DFT results

| Crystal | Space group | Method | Result |
|---|---|---|---|
| rhombohedral MgCd3Br8 | R-3m | r2SCAN+rVV10 | Cd 4d electron count per atom (filled states) 10; centroid of the occupied Cd 4d PDOS (E_VBM = 0) -6.98 eV; Br 4p electron count per atom (filled states) 5.6; centroid of the occupied Br 4p PDOS (E_VBM = 0) -1.44 eV |
| HfTiZnC | R3m | r²SCAN | C 2p electron count per atom (filled states) 3.4; band center ε_2p − EF of occupied C states -3.50 eV |
| La4Ag2N | C2/m | r²SCAN | La 5d electron count per atom (filled states) 2.0; band center ε_5d − EF of occupied La states -1.56 eV; La 4f electron count per atom (filled states) 0.1; band center ε_4f − EF of occupied La states -1.72 eV; Ag 4d electron count per atom (filled states) 9.7; band center ε_4d − EF of occupied Ag states -5.14 eV |
| triclinic PdSe6Br2 | P-1 | r2SCAN+rVV10 | Pd 4d electron count per atom (filled states) 8.9; centroid of the occupied Pd 4d PDOS (E_VBM = 0) -2.47 eV; Se 4p electron count per atom (filled states) 4.0; centroid of the occupied Se 4p PDOS (E_VBM = 0) -3.40 eV; Br 4p electron count per atom (filled states) 5.4; centroid of the occupied Br 4p PDOS (E_VBM = 0) -2.48 eV |
| MgAu6 | P4/mmm | r²SCAN | Au 5d electron count per atom (filled states) 9.8; band center ε_5d − EF of occupied Au states -4.37 eV |
| monoclinic Cu2Zn2Ga | C2/m | r²SCAN | Cu 3d electron count per atom (filled states) 9.8; band center ε_3d − EF of occupied Cu states -3.71 eV; Zn 3d electron count per atom (filled states) 10; band center ε_3d − EF of occupied Zn states -8.13 eV; Ga 4s electron count per atom (filled states) 1.5; band center ε_4s − EF of occupied Ga states -7.26 eV |
| C10H10AgBF4N4S | P21212 | r2SCAN+rVV10 | Ag 4d electron count per atom (filled states) 9.9; centroid of the occupied Ag 4d PDOS (E_VBM = 0) -1.48 eV; B 2p electron count per atom (filled states) 0.8; centroid of the occupied B 2p PDOS (E_VBM = 0) -6.48 eV; C 2p electron count per atom (filled states) 2.6; centroid of the occupied C 2p PDOS (E_VBM = 0) -5.54 eV |
| C12H16K2N12O16Zn | C2/m | r2SCAN+rVV10 | K 3p electron count per atom (filled states) 6.0; centroid of the occupied K 3p PDOS (E_VBM = 0) -10.34 eV; Zn 3d electron count per atom (filled states) 10; centroid of the occupied Zn 3d PDOS (E_VBM = 0) -3.45 eV; C 2p electron count per atom (filled states) 1.8; centroid of the occupied C 2p PDOS (E_VBM = 0) -6.37 eV |
| K2NaPmBr6 | P21/c | r2SCAN+rVV10 | K 3p electron count per atom (filled states) 6.0; centroid of the occupied K 3p PDOS (E_VBM = 0) -11.57 eV; Pm 5d electron count per atom (filled states) 1.7; Br 4p electron count per atom (filled states) 5.6; centroid of the occupied Br 4p PDOS (E_VBM = 0) -0.88 eV |
| Ti2Pt2GaAl | P-6m2 | r²SCAN | Ga 4p electron count per atom (filled states) 2.5; band center ε_4p − EF of occupied Ga states -3.80 eV; Al 3p electron count per atom (filled states) 2.5; band center ε_3p − EF of occupied Al states -3.54 eV |
| trigonal Rb3Li2GaF9 | P-3m1 | r²SCAN | F 2p electron count per atom (filled states) 5.7; band center ε_2p − EF of occupied F states -1.30 eV |
| monoclinic Sr3Au3Sn8 | C2/m | r²SCAN | Au 5d electron count per atom (filled states) 9.7; band center ε_5d − EF of occupied Au states -4.94 eV; Sn 5s electron count per atom (filled states) 1.6; band center ε_5s − EF of occupied Sn states -7.25 eV; Sn 5p electron count per atom (filled states) 2.9; band center ε_5p − EF of occupied Sn states -3.12 eV |
| CeRh3B2 | P6/mmm | r²SCAN | Ce 5d electron count per atom (filled states) 2.3; band center ε_5d − EF of occupied Ce states -2.85 eV; Ce 4f electron count per atom (filled states) 1.1; band center ε_4f − EF of occupied Ce states -0.77 eV; Rh 4d electron count per atom (filled states) 8.1; band center ε_4d − EF of occupied Rh states -3.39 eV |
| orthorhombic Ta2Si (ditantalum silicide) | Pnma | r²SCAN | Ta 5d electron count per atom (filled states) 4.1; band center ε_5d − EF of occupied Ta states -2.74 eV; Si 3p electron count per atom (filled states) 2.9; band center ε_3p − EF of occupied Si states -4.11 eV |
| trigonal ZnHfTeO6 | P-31c | r²SCAN | Te 5p electron count per atom (filled states) 1.2; centroid of the occupied Te 5p PDOS (E_VBM = 0) -5.28 eV; O 2p electron count per atom (filled states) 5.0; centroid of the occupied O 2p PDOS (E_VBM = 0) -2.31 eV |
| monoclinic LaBiZnFeO6 | Pc | r2SCAN+U | O 2p electron count per atom (filled states) 5.0; centroid of the occupied O 2p PDOS (E_VBM = 0) -3.03 eV |
| Ag4ZnAl7 | P-3m1 | r²SCAN | Ag 4d electron count per atom (filled states) 9.8; band center ε_4d − EF of occupied Ag states -5.85 eV; Zn 3d electron count per atom (filled states) 9.9; band center ε_3d − EF of occupied Zn states -7.86 eV; Al 3p electron count per atom (filled states) 2.3; band center ε_3p − EF of occupied Al states -4.22 eV |
| trigonal La6Cu6O17 | P312 | r²SCAN | La 5d electron count per atom (filled states) 1.2; band center ε_5d − EF of occupied La states -2.98 eV; La 4f electron count per atom (filled states) 0.2; band center ε_4f − EF of occupied La states -1.85 eV; Cu 3d electron count per atom (filled states) 9.1; band center ε_3d − EF of occupied Cu states -3.27 eV |
| monoclinic C14H14Cl2CuN2O | P2_1 | r2SCAN+rVV10 | C 2p electron count per atom (filled states) 2.8; centroid of the occupied C 2p PDOS (E_VBM = 0) -5.17 eV; O 2p electron count per atom (filled states) 5.0; centroid of the occupied O 2p PDOS (E_VBM = 0) -5.42 eV; Cl 3p electron count per atom (filled states) 5.6; centroid of the occupied Cl 3p PDOS (E_VBM = 0) -1.75 eV |
| SrNi2(PO4)2·2H2O | C2/m | r2SCAN+U | Ni 3d electron count per atom (filled states) 8.2; centroid of the occupied Ni 3d PDOS (E_VBM = 0) -2.50 eV; H 1s electron count per atom (filled states) 0.4; centroid of the occupied H 1s PDOS (E_VBM = 0) -8.24 eV; P 3p electron count per atom (filled states) 1.0; centroid of the occupied P 3p PDOS (E_VBM = 0) -5.21 eV |
| trigonal YAcPuO6 | P-31c | r2SCAN+U | Pu 6d electron count per atom (filled states) 1.6; centroid of the occupied Pu 6d PDOS (E_VBM = 0) -3.59 eV; Pu 5f electron count per atom (filled states) 4.7; centroid of the occupied Pu 5f PDOS (E_VBM = 0) -2.07 eV; O 2p electron count per atom (filled states) 4.6; centroid of the occupied O 2p PDOS (E_VBM = 0) -2.50 eV |
| monoclinic Cs3Cr2O8H | C2/m | r²SCAN | H 1s electron count per atom (filled states) 0.3; centroid of the occupied H 1s PDOS (E_VBM = 0) -5.70 eV |
| Ta3V2Mo | Cmmm | r²SCAN | Ta 5d electron count per atom (filled states) 4.0; band center ε_5d − EF of occupied Ta states -2.01 eV; V 3d electron count per atom (filled states) 3.9; band center ε_3d − EF of occupied V states -1.46 eV; Mo 4d electron count per atom (filled states) 5.4; band center ε_4d − EF of occupied Mo states -2.09 eV |
| tetragonal LaY2SnC | P4/mmm | r²SCAN | La 5d electron count per atom (filled states) 2.2; La 4f electron count per atom (filled states) 0.2; band center ε_4f − EF of occupied La states -1.87 eV; Y 4d electron count per atom (filled states) 1.9; Sn 5s electron count per atom (filled states) 1.4; band center ε_5s − EF of occupied Sn states -7.49 eV |